| formula | symmetry | theory | average DOS within approximately ±0.4 eV of the Fermi level [states/eV per atom] | G_VRH [GPa] | E_VRH [GPa] | elastic stiffness constant C11 [GPa] | elastic stiffness constant C12 [GPa] | elastic stiffness constant C44 [GPa] |
|---|---|---|---|---|---|---|---|---|
| cubic rhodium nickel germanide RhNiGe | F-43m | GGA-PBEsol | 0.473 | 57.47 | 156.5 | 278.2 | 144.0 | 51.82 |